Calculated properties

Crystal; Symmetry; System; Theory; Remark; Result
IrCo2Ni; P-6m2, hexagonal; -; PBEsol; -; V/N 11.7 Å³ per atom
BiScO3; P3m1, trigonal; -; LAK; -; electron effective mass m* 0.42 m0
Li2CdSiTe4; I-4, tetragonal; -; PET-OMAD-S (machine-learned potential); -; heat of formation -0.48 eV per atom
CuAg2Sn; Fm-3m, cubic; -; revTPSS; -; calculated bandgap energy 0.00 eV
Tl2BiAsSnS6; P3, trigonal; -; SCAN; doubtful: it includes the strain energy of another functional's geometry; heat of formation -0.36 eV per atom
GaTe; P63/mmc; on the lattice of GaSe; PBE+D3(BJ); -; "average nearest-neighbour interatomic distance 2.471 Å; mean distance d_avg of the 3 nearest atoms from the Te site 2.580 Å"
Ca2TiSnO6; Fm-3m; -; MACE-MPA-0+D3(BJ) (machine-learned potential); -; V/N 12.4 Å³ per atom
InBNSb; P3m1, trigonal; biaxially strained by +2.4% in the (0001) plane; PBEsol; -; "near-Fermi-level density of states (DOS, window half-width ≈ 0.2 eV) 0.138 states/eV per atom; energy difference ΔE with respect to the unstrained lattice 13.00 meV per atom; mean in-plane stress σ∥ (positive = tensile) 4.889 GPa"